Simulation summary

Task: estimate the PBEsol (partly with r2SCAN force constants) + T-matrix and Boltzmann transport result for an Er atom occupying an In lattice site in indium gallium zinc oxide (ZnInGaO4) (R3m, #160) (ordered host, 1×10²⁰ defects per cm³ in charge state 0) (remark: the same calculation in r2SCAN missed its lab check; the real, disordered material conducts heat much less well).
Answer: c-axis lattice thermal conductivity κL at room temperature 15.5 W/(m K)

Q: What does HSE06 (partly with r2SCAN force constants) + T-matrix and Boltzmann transport give for a Mo_{Si} center in 4H-silicon carbide (4H, Si(k) site, charge state +1, 1 unpaired electron, free-carrier scattering neglected, defect concentration 1×10²⁰ cm⁻³, directionally averaged) (remark: the same calculation in r2SCAN missed its lab check on dopants that give free carriers; leaves out scattering by the defect's spin or reorientation; rough, as its electronic state depends on the k-points; the force constants are rough)?
A: The κL (300 K, defect mass perturbation only) is 202 W/(m K).